PBEsol predicts that neutral C at an interstitial site in intermetallic Mn<sub>2</sub>PtNi<sub>9</sub> (Cmmm) (24-atom host supercell) has a density of states within about 0.4 eV of the Fermi level of 1.248 states/eV per atom, a spin polarisation near the Fermi level of -3.73 %, a net spin moment of the cell of 19.43 μB and a largest spin moment on one atom of 3.242 μB.
r2SCAN predicts that a neutral vacant Pt site (site 2 of 3) in calcium platinum copper germanide Ca<sub>2</sub>Pt<sub>4</sub>CuGe<sub>3</sub> (P-4m2) (30-atom host supercell) has a mean outward shift of the defect site's first shell of neighbours of -0.186 Å and a largest shift of a host atom of 0.201 Å.
HISS predicts that GdYSc2O6 (Pmn21) has a bulk modulus of 186 GPa.
HSE06 gives a Sc-on-Nb substitution in niobium telluride Nb<sub>3</sub>Te<sub>4</sub> (P6<sub>3</sub>/m) (16.7% Sc-doped) a density of states within about 0.4 eV of the Fermi level of 0.301 states/eV per atom.
SOGGA gives an intermetallic CoPd<sub>3</sub>Ni<sub>4</sub>(100) slab (I4/mmm) (thickness t = 9.2 Å) a net moment of 0.75 μB/atom.
vdW-DF-cx gives Mg substituting for Sn in Ca3CoIn3Sn2 (P-62m) (1 in 6) (remark: doubtful: it includes the strain energy of another functional's geometry) a substitution energy of 0.98 eV.
PBEsol predicts that Ge3 Nb1 Si1 Ti1 (C2) has a theoretical band gap of 0.00 eV.
MACE-MPA-0 (machine-learned potential) predicts that the beryllium mercury zinc sulfide Be<sub>2</sub>HgZnS<sub>4</sub> (Cm) has a bulk modulus of 71 GPa.
PBEsol predicts that an intermetallic MgZrRh(100) slab (P4/nmm) (thickness t = 13.0 Å) has a density of states within about 0.2 eV of the Fermi level of 0.667 states/eV per atom.
PBEsol gives a slab model of the (100) surface of manganese zirconium germanide Mn<sub>2</sub>ZrGe<sub>2</sub> (≈8-Å-thick layer with the outermost Mn substituted by Fe, indices in the ordered crystal's lattice basis) a mean distance to the nearest neighbour of 2.455 Å, a height between the outermost atoms of 6.160 Å and a distance from a replaced site to the nearest atom of the rest of the film of 2.370 Å.
v2-sregTM predicts that a Lu-on-Zr substitution in rock-salt zirconium(III) nitride (1 out of 27) has a density of states within about 0.4 eV of the Fermi level of 0.312 states/eV per atom.
r2SCAN predicts that LaScZrPt2 (F222) has a lattice constant a of 6.487 Å, a lattice constant b of 6.490 Å, a lattice constant c of 10.99 Å, a density of 9.546 g/cm³, a mean distance to the nearest neighbour of 2.844 Å and a mean distance from Zr to its 4 nearest neighbours of 2.698 Å.
OFR2 predicts that an Au-on-Sb substitution (next to 6 Se) in Sb2 Se2 Te1 (R3m) (1 out of 14) (remark: doubtful: it includes the strain energy of another functional's geometry) has a substitution energy of 1.23 eV.
MACE-MPA-0 (machine-learned potential) predicts that the potassium silver gold sulfide K<sub>2</sub>AgAuS<sub>2</sub> (Amm2) has a Poisson's ratio (Hill average) of -0.334, a longitudinal speed of sound in a polycrystal of 2.264 km/s, a transverse speed of sound in a polycrystal of 1.790 km/s and an elastic Debye temperature of 190.0 K.
WC predicts that a neutral H interstitial in RuRh2 (P-3m1) (27-atom cell) has a density of states within about 0.4 eV of the Fermi level of 1.091 states/eV per atom.
r2SCAN gives the (100) facet of zirconium molybdenum germanide ZrMoGe (Pnma) (thickness t = 3.5 Å) a density of states within about 0.2 eV of the Fermi level of 0.903 states/eV per atom.
r2SCAN predicts that a η-trimanganese dinitride(110) slab (I4/mmm) (thickness t = 4.0 Å) (remark: not the ground state) has a net moment of 2.50 μB/atom.
PBEsol predicts that an intermetallic TaRu<sub>2</sub>Fe(110) slab (Fm-3m) (thickness t = 4.3 Å) has a work function of 4.63 eV.
MACE-MPA-0 (machine-learned potential) predicts that a Sr-on-Ba substitution in intermetallic BaRh<sub>2</sub>Zn<sub>2</sub> (I4/mmm) (1 out of 5) has a substitution energy of -0.28 eV.
r2SCAN gives neutral O at an interstitial site in intermetallic WPt<sub>2</sub>Cu (P4/mmm) (32-atom host supercell) a density of states within about 0.4 eV of the Fermi level of 0.502 states/eV per atom.
PBEsol predicts that MgFe<sub>2</sub>O<sub>4</sub> (magnesium ferrite) (P2/m) (remark: doubtful: a label or description may not fit the structure that was computed) has a lattice constant a of 5.176 Å, a lattice constant b of 3.062 Å and a lattice constant c of 5.207 Å.
LDA gives a (001) film of CsLiPbSe2 (about 10 Å thick (on the ordered crystal's own axes), with Tl for the outermost Cs) a theoretical smallest direct gap of 1.027 eV.
HSE12s gives an intermetallic Zr<sub>3</sub>Pt<sub>2</sub>AuAl<sub>3</sub>(10-10) slab (P-62m) (thickness t = 11.8 Å) a density of states within about 0.2 eV of the Fermi level of 0.407 states/eV per atom.
PBEsol gives Sc3Ni4Ge4 (Immm) a density of states within about 0.4 eV of the Fermi level of 0.552 states/eV per atom.
HISS gives an intermetallic MgSc<sub>5</sub>Ir<sub>4</sub>(110) slab (P4/mmm) (thickness t = 4.4 Å) (remark: doubtful: it includes the strain energy of another functional's geometry) a surface energy of 1.72 J/m2.
HSE06 gives a Bi-on-S substitution in stannite Cu<sub>2</sub>HgGeS<sub>4</sub> (I-42m) (1 out of 16) (remark: doubtful: it includes the strain energy of another functional's geometry) a substitution energy of 2.22 eV.
PET-MAD-S 1.6 (machine-learned potential) predicts that Al1 As1 B2 P2 (C2) has a shear modulus (Hill average) of 91.57 GPa, a Young's modulus (Hill average) of 217.9 GPa, a Poisson's ratio (Hill average) of 0.190, a Vickers hardness (empirical estimate) of 13.83 GPa, a longitudinal speed of sound in a polycrystal of 8.322 km/s and a transverse speed of sound in a polycrystal of 5.151 km/s.
HSE06 predicts that a slab model of the (010) surface of magnesium cadmium selenide MgCd<sub>4</sub>Se<sub>5</sub> (≈9-Å-thick layer, film plane {110} in the underlying cubic frame, outermost Se exchanged for Te) has an ionization energy of 5.81 eV.
r2SCAN gives the (001) facet of sodium lithium telluride NaLiTe (Pnma) (thickness t = 8.3 Å) an electron affinity of 1.52 eV.
r2SCAN+SOC gives P substituting for S (next to 3 Sn) in WSn3S4Se4 (R3m) (1 in 8) (remark: doubtful: it includes the strain energy of another functional's geometry) a substitution energy of 1.53 eV.
r2SCAN gives an intermetallic HfFeIrGa(110) slab (F-43m) (thickness t = 6.5 Å) a work function of 4.51 eV.
AM05 predicts that a Sb-on-Sn substitution in intermetallic La<sub>9</sub>AlSn<sub>2</sub> (P4/mmm) (1 out of 4) has a density of states within about 0.4 eV of the Fermi level of 1.230 states/eV per atom.